Computed values

| Formula | Case | Theory | Remark | Result |
|---|---|---|---|---|
| gaseous IrHF2 | name: difluorohydridoiridium | B2GP-PLYP-D3(BJ)//ωB97X-D3(BJ) | the singlet is spin-contaminated, so the true gap is probably about twice this | electronic energy of the singlet relative to the triplet 0.33 eV |
| gaseous Ta(SH)2⁻ | triplet, anion of: bis(sulfanyl)tantalum | r2SCAN-D4//ωB97X-D3(BJ) | the singlet is spin-contaminated, so the true gap is probably about twice this; a ground state's spin is unsure | electronic energy of the singlet relative to the triplet -0.09 eV |
| gaseous WCl2Br3⁻ | triplet, anion of: tribromodichlorotungsten | ωB97M-V//ωB97X-D3(BJ) | the singlet is spin-contaminated, so the true gap is probably about twice this | electronic energy of the singlet relative to the triplet 0.34 eV |
| gaseous Zn(NEt2)⁺ | triplet, cation of: (diethylamido)zinc | ωB97M-V//ωB97X-D3(BJ) | the singlet is spin-contaminated, so the true gap is probably about twice this; the ion is at best metastable | electronic energy of the singlet relative to the triplet 0.09 eV |
| gaseous MoBr2(CO)2 | name: dibromodicarbonylmolybdenum | r2SCAN-D4//ωB97X-D3(BJ) | the singlet is spin-contaminated, so the true gap is probably about twice this | electronic energy of the singlet relative to the triplet 0.19 eV |
| gaseous Ta(NtBu)⁻ | triplet, anion of: (tert-butylimido)tantalum | PBE0-D3(BJ)//ωB97X-D3(BJ) | the singlet is spin-contaminated, so the true gap is probably about twice this | electronic energy of the singlet relative to the triplet 0.33 eV |
| gaseous Ga(NH3)⁻ | triplet, in loosely held pieces, anion of: amminegallium | ωB97M-V//ωB97X-D3(BJ) | the singlet is spin-contaminated, so the true gap is probably about twice this | electronic energy of the singlet relative to the triplet 0.15 eV |
| gaseous TaCl(OEt)⁻ | triplet, anion of: chloro(ethoxo)tantalum | PBE0-D3(BJ)//ωB97X-D3(BJ) | the singlet is spin-contaminated, so the true gap is probably about twice this; a ground state's spin is unsure | electronic energy of the singlet relative to the triplet 0.22 eV |
| gaseous Si2 | name: disilicon | PBE0-D3(BJ)//ωB97X-D3(BJ) | the singlet is spin-contaminated, so the true gap is probably about twice this | electronic energy of the singlet relative to the triplet 0.20 eV |
| gaseous ZrBr⁺ | triplet, cation of: zirconium monobromide | r2SCAN-D4//ωB97X-D3(BJ) | the singlet is spin-contaminated, so the true gap is probably about twice this | electronic energy of the singlet relative to the triplet 0.21 eV |
| gaseous Al(PH3)⁻ | triplet, anion of: (phosphine)aluminium | PBE0-D3(BJ)//ωB97X-D3(BJ) | the singlet is spin-contaminated, so the true gap is probably about twice this | electronic energy of the singlet relative to the triplet 0.14 eV |
| gaseous MoMeF2⁺ | triplet, cation of: difluoro(methyl)molybdenum | B2GP-PLYP-D3(BJ)//ωB97X-D3(BJ) | the singlet is spin-contaminated, so the true gap is probably about twice this | electronic energy of the singlet relative to the triplet 0.34 eV |
| gaseous TiCl(OH) | name: chloro(hydroxo)titanium | PBE0-D3(BJ)//ωB97X-D3(BJ) | the singlet is spin-contaminated, so the true gap is probably about twice this | electronic energy of the singlet relative to the triplet 0.42 eV |
| gaseous ScCp2⁻ | triplet, anion of: bis(cyclopentadienyl)scandium | r2SCAN-D4//ωB97X-D3(BJ) | the singlet is spin-contaminated, so the true gap is probably about twice this; a ground state's spin is unsure; more diffuse functions might bind the anion more; the ion is at best metastable | electronic energy of the singlet relative to the triplet 0.09 eV |
| gaseous V(OiPr)2⁺ | triplet, cation of: diisopropoxovanadium | PBE0-D3(BJ)//ωB97X-D3(BJ) | the singlet is spin-contaminated, so the true gap is probably about twice this | electronic energy of the singlet relative to the triplet 0.34 eV |
| gaseous TaBr2⁻ | triplet, anion of: tantalum dibromide | ωB97M-V//ωB97X-D3(BJ) | the singlet is spin-contaminated, so the true gap is probably about twice this; a ground state's spin is unsure | electronic energy of the singlet relative to the triplet 0.32 eV |
| gaseous IrClBr⁻ | triplet, anion of: bromochloroiridium | PBE0-D3(BJ)//ωB97X-D3(BJ) | the singlet is spin-contaminated, so the true gap is probably about twice this | electronic energy of the singlet relative to the triplet 0.39 eV |
| gaseous MoHCl2⁺ | triplet, cation of: dichlorohydridomolybdenum | B2GP-PLYP-D3(BJ)//ωB97X-D3(BJ) | the singlet is spin-contaminated, so the true gap is probably about twice this | electronic energy of the singlet relative to the triplet 0.29 eV |
| gaseous VO⁻ | triplet, anion of: vanadium monoxide | PBE0-D3(BJ)//ωB97X-D3(BJ) | the singlet is spin-contaminated, so the true gap is probably about twice this | electronic energy of the singlet relative to the triplet 0.38 eV |
| gaseous Ru(O)H2 | name: dihydridooxoruthenium | r2SCAN-D4//ωB97X-D3(BJ) | the singlet is spin-contaminated, so the true gap is probably about twice this | electronic energy of the singlet relative to the triplet 0.28 eV |
| gaseous MoCpF2⁺ | triplet, cation of: (cyclopentadienyl)difluoromolybdenum | r2SCAN-D4//ωB97X-D3(BJ) | the singlet is spin-contaminated, so the true gap may differ much; a ground state's spin is unsure | electronic energy of the singlet relative to the triplet 0.21 eV |
| gaseous RhHCl⁻ | triplet, anion of: chlorohydridorhodium | PBE0-D3(BJ)//ωB97X-D3(BJ) | the singlet is spin-contaminated, so the true gap is probably about twice this | electronic energy of the singlet relative to the triplet 0.31 eV |
| gaseous OsOF3⁺ | triplet, cation of: trifluorooxoosmium | B2GP-PLYP-D3(BJ)//ωB97X-D3(BJ) | - | electronic energy of the singlet relative to the triplet 0.17 eV |
| gaseous IrBr3 | name: iridium tribromide | r2SCAN-D4//ωB97X-D3(BJ) | - | electronic energy of the singlet relative to the triplet 0.31 eV; electronic energy of the quintet relative to the triplet 0.23 eV |
| gaseous MoCl2(CO)2 | name: dicarbonyldichloromolybdenum | B2GP-PLYP-D3(BJ)//ωB97X-D3(BJ) | the singlet is spin-contaminated, so the true gap is probably about twice this | electronic energy of the singlet relative to the triplet 0.19 eV |
| gaseous WOCl⁺ | triplet, cation of: chlorooxotungsten | PBE0-D3(BJ)//ωB97X-D3(BJ) | the singlet is spin-contaminated, so the true gap is probably about twice this | electronic energy of the singlet relative to the triplet 0.34 eV |
| gaseous ZrCpMe | name: (cyclopentadienyl)(methyl)zirconium | B2GP-PLYP-D3(BJ)//ωB97X-D3(BJ) | the singlet is spin-contaminated, so the true gap is probably about twice this | electronic energy of the singlet relative to the triplet 0.13 eV |
| gaseous ScI | name: scandium monoiodide | r2SCAN-D4//ωB97X-D3(BJ) | the singlet is spin-contaminated, so the true gap may differ much; a ground state's spin is unsure | electronic energy of the singlet relative to the triplet 0.11 eV |
| gaseous Mo(OH)3⁺ | triplet, cation of: trihydroxomolybdenum | B2GP-PLYP-D3(BJ)//ωB97X-D3(BJ) | a ground state's spin is unsure | electronic energy of the singlet relative to the triplet 0.12 eV |
| gaseous Si(NsBu2)⁻ | triplet, anion of: (di-sec-butylamido)silicon | r2SCAN-D4//ωB97X-D3(BJ) | the singlet is spin-contaminated, so the true gap may differ much; a ground state's spin is unsure | electronic energy of the singlet relative to the triplet 0.09 eV |
| gaseous TaCl(OH)⁺ | triplet, cation of: chloro(hydroxo)tantalum | PBE0-D3(BJ)//ωB97X-D3(BJ) | the singlet is spin-contaminated, so the true gap is probably about twice this | electronic energy of the singlet relative to the triplet 0.18 eV |
| gaseous RhClBr⁺ | triplet, cation of: bromochlororhodium | ωB97M-V//ωB97X-D3(BJ) | the singlet is spin-contaminated, so the true gap is probably about twice this; a ground state's spin is unsure | electronic energy of the singlet relative to the triplet 0.19 eV |